Computed values

Cs3RbH4Po4 (Imm2); r2SCAN; mixing energy relative to RbHPo and CsHPo in the Amm2 structure 2.269 meV atom⁻¹